DFT results

pristine Al(110), recoil ejection of Al from the surface, kick along the outward normal to the Al atom, which has 11 Al-Al bonds to the surface and lies 1.28 Å below the highest atom, 0.90 nm² cell at 0 K by r2SCAN molecular dynamics (remark: not checked against measurements) → estimated outward kinetic energy of the ejected Al atom after a recoil of 5.462 eV 0.23 eV, estimated outward kinetic energy of the ejected Al atom after a recoil of 6.345 eV 1.28 eV